r2SCAN meta-GGA predicts that MgGe2O5 in P-1 has a mean on-site interatomic force constant (IFC) for Mg of 156 N/m, a mean on-site interatomic force constant (IFC) for Ge of 495 N/m and a mean on-site interatomic force constant (IFC) for O of 280 N/m. r2SCAN+rVV10 predicts that Ga2Te2S in Cc has a mean on-site interatomic force constant (IFC) for Ga of 145 N/m, a mean on-site interatomic force constant (IFC) for Te of 118 N/m and a mean on-site interatomic force constant (IFC) for S of 132 N/m. r2SCAN+rVV10 predicts that Cs3Sr2PaS6 in No. 12 has a mean on-site interatomic force constant (IFC) for Cs of 33 N/m, a mean on-site interatomic force constant (IFC) for Sr of 85 N/m, a mean on-site interatomic force constant (IFC) for Pa of 259 N/m and a mean on-site interatomic force constant (IFC) for S of 84 N/m. r2SCAN meta-GGA predicts that Zr2CS MAX phase in P63/mmc has a mean on-site interatomic force constant (IFC) for Zr of 231 N/m, a mean on-site interatomic force constant (IFC) for C of 201 N/m and a mean on-site interatomic force constant (IFC) for S of 159 N/m. r2SCAN+U predicts that NiU3O10 in No. 2 has a mean on-site interatomic force constant (IFC) for Ni of 169 N/m, a mean on-site interatomic force constant (IFC) for U of 652 N/m and a mean on-site interatomic force constant (IFC) for O of 182 N/m. r2SCAN meta-GGA gives perovskite YGaO3 in Pnma a mean on-site interatomic force constant (IFC) for Y of 231 N/m, a mean on-site interatomic force constant (IFC) for Ga of 276 N/m and a mean on-site interatomic force constant (IFC) for O of 195 N/m. r2SCAN+rVV10 predicts that SnGeOF2 in C2/m has a mean on-site interatomic force constant (IFC) for Sn of 158 N/m, a mean on-site interatomic force constant (IFC) for Ge of 225 N/m, a mean on-site interatomic force constant (IFC) for O of 202 N/m and a mean on-site interatomic force constant (IFC) for F of 71 N/m. r2SCAN meta-GGA predicts that YO(OH) in P21/m has a mean on-site interatomic force constant (IFC) for Y of 253 N/m, a mean on-site interatomic force constant (IFC) for O of 269 N/m and a mean on-site interatomic force constant (IFC) for H of 285 N/m. r2SCAN meta-GGA predicts that L12 Cu3Al in Pm-3m has a mean on-site interatomic force constant (IFC) for Cu of 106 N/m and a mean on-site interatomic force constant (IFC) for Al of 124 N/m. r2SCAN+U predicts that SrCrP2O7 in P21/c has a mean on-site interatomic force constant (IFC) for Sr of 97 N/m, a mean on-site interatomic force constant (IFC) for Cr of 215 N/m, a mean on-site interatomic force constant (IFC) for P of 1019 N/m and a mean on-site interatomic force constant (IFC) for O of 357 N/m. r2SCAN+rVV10 gives KAs4O6I in No. 191 a mean on-site interatomic force constant (IFC) for K of 19 N/m, a mean on-site interatomic force constant (IFC) for As of 364 N/m, a mean on-site interatomic force constant (IFC) for O of 233 N/m and a mean on-site interatomic force constant (IFC) for I of 35 N/m. r2SCAN+U predicts that MnTiTeO6 in No. 163 has a mean on-site interatomic force constant (IFC) for Mn of 92 N/m, a mean on-site interatomic force constant (IFC) for Ti of 348 N/m, a mean on-site interatomic force constant (IFC) for Te of 735 N/m and a mean on-site interatomic force constant (IFC) for O of 230 N/m. r2SCAN+rVV10 predicts that Cd7ZnTe8 in No. 216 has a mean on-site interatomic force constant (IFC) for Cd of 78 N/m, a mean on-site interatomic force constant (IFC) for Zn of 70 N/m and a mean on-site interatomic force constant (IFC) for Te of 107 N/m. r2SCAN+rVV10 gives LaMg3Sb3 in R-3 a mean on-site interatomic force constant (IFC) for La of 85 N/m, a mean on-site interatomic force constant (IFC) for Mg of 69 N/m and a mean on-site interatomic force constant (IFC) for Sb of 98 N/m. r2SCAN meta-GGA gives Ag2CdSiSe2S2 in No. 5 a mean on-site interatomic force constant (IFC) for Ag of 47 N/m, a mean on-site interatomic force constant (IFC) for Cd of 79 N/m, a mean on-site interatomic force constant (IFC) for Si of 250 N/m, a mean on-site interatomic force constant (IFC) for Se of 130 N/m and a mean on-site interatomic force constant (IFC) for S of 147 N/m. r2SCAN+U predicts that Ca5MnO6 in No. 12 has a mean on-site interatomic force constant (IFC) for Ca of 159 N/m, a mean on-site interatomic force constant (IFC) for Mn of 88 N/m and a mean on-site interatomic force constant (IFC) for O of 123 N/m.